First-principles data

DFT (r2SCAN) run on La2FeAuC (P4/mmm) finished: interband part of Im ε(ω) at a photon energy of 0.5 eV = 50, interband part of Im ε(ω) at a photon energy of 0.75 eV = 28, interband part of Im ε(ω) at a photon energy of 1 eV = 29, interband part of Im ε(ω) at a photon energy of 1.25 eV = 19, interband part of Im ε(ω) at a photon energy of 1.5 eV = 20, interband part of Im ε(ω) at a photon energy of 2 eV = 16
DFT (r2SCAN) run on La2PdAu2 (C2/m) finished: interband part of Im ε(ω) at a photon energy of 3 eV = 10, interband part of Im ε(ω) at a photon energy of 5 eV = 6.6